Simulation summary

NiNb3Si3(10-1) surface (C2/m), ISPIN = 1 by r2SCAN → specific surface energy 2.31 J m-2
Nb3TiO6(21-31) surface (R-3) by r2SCAN+U → specific surface energy 1.16 J m-2
InCd3CuS5(010) surface (P1) by r2SCAN → specific surface energy 0.42 J m-2
InZnAgSe3(001) surface (Cm) by r2SCAN+rVV10 → specific surface energy 0.52 J m-2
AlPtV(11-20) surface (P6_3/mmc) by r2SCAN → specific surface energy 1.92 J m-2
Ba3MoO6 (P21/c), (11-1) surface by r2SCAN → specific surface energy 0.62 J m-2
CsNO3 (Pmmn), (201) surface by r2SCAN+rVV10 → specific surface energy 0.27 J m-2
Sn2Li5(10-17) surface (R-3m) by r2SCAN+rVV10 (remark: perhaps lowered by a distortion) → specific surface energy 0.72 J m-2
CuRb3Se2(21-31) surface (R-3c) by r2SCAN+rVV10 (remark: may be polar) → specific surface energy 0.36 J m-2
AlTl2Ca7O2(001) surface (Amm2) by r2SCAN+rVV10 → specific surface energy 0.79 J m-2
Ga8Rh3Y3(010) surface (Immm) by r2SCAN → specific surface energy 1.42 J m-2
ScAsS (Pnma), (100) surface by r2SCAN+rVV10 → specific surface energy 0.77 J m-2
AlZnSbTe(01-18) surface (P3m1) by r2SCAN (remark: may be polar) → specific surface energy 0.51 J m-2
Ta4BS5(100) surface (C2/m) by r2SCAN → specific surface energy 0.31 J m-2
HgTi(100) surface (P4/mmm) by r2SCAN → specific surface energy 1.49 J m-2
Al7Cu2Rh(113) surface (P4/mnc) by r2SCAN → specific surface energy 1.38 J m-2
ordered Hf0.5Zr0.5N(10-14) surface (R-3m) by r2SCAN → specific surface energy 1.62 J m-2
chalcopyrite silver gallium sulfide(102) surface by r2SCAN+rVV10 → specific surface energy 0.64 J m-2
GaZnAgTe3(100) surface (Cm) by r2SCAN (remark: may be polar) → specific surface energy 0.36 J m-2
Pd9Mn2Y(001) surface (P4/mmm) by r2SCAN → specific surface energy 1.64 J m-2
InPtY(10-11) surface (P-62m) by r2SCAN → specific surface energy 1.28 J m-2
K2Ca2Ge2O7 (P-31m), (20-21) surface by r2SCAN → specific surface energy 0.89 J m-2
Nd3N2 (P-3m1), (10-12) surface by r2SCAN → specific surface energy 0.84 J m-2
UCa2BaN4(110) surface (Fmm2) by r2SCAN → specific surface energy 1.09 J m-2